First-principles data

Formula & Symmetry & Case & Functional & Result \\
\hline
B$_{3}$AlP$_{3}$As & Amm2, orthorhombic & - & DFT-PBEsol & lowest optical phonon at the zone centre (negative if imaginary) 54.50 cm⁻¹ \\
Al5C3N & P63mc & +1% uniaxial strain along [11-20], other dimensions held & DFT-r2SCAN & lowest optical phonon at the zone centre (negative if imaginary) 84.40 cm⁻¹; mean electronic relative permittivity 6.512; long-wavelength refractive index (mean over directions) 2.552 \\
HgAlSCl & P3m1, trigonal & - & r2SCAN+D3(BJ) & lowest optical phonon at the zone centre (negative if imaginary) 23.77 cm⁻¹ \\
SrPdMg & P-6m2 & - & DFT-PBEsol & lowest optical phonon at the zone centre (negative if imaginary) 71.23 cm⁻¹ \\
Ba$_{2}$N & P4/nmm, tetragonal & - & DFT-r2SCAN & lowest optical phonon at the zone centre (negative if imaginary) 23.20 cm⁻¹ \\
KIF & I4/mmm, tetragonal & - & DFT-r2SCAN & lowest optical phonon at the zone centre (negative if imaginary) 45.59 cm⁻¹ \\
Ag$_{3}$Sc$_{2}$Au$_{2}$Zn & P$\bar{4}$m2, tetragonal & - & SevenNet-l3i5 (machine-learned potential) & lowest optical phonon at the zone centre (negative if imaginary) 54.65 cm⁻¹ \\
ZnS & R3m, rhombohedral & - & DFT-HSE06 & lowest optical phonon at the zone centre (negative if imaginary) 57.76 cm⁻¹ \\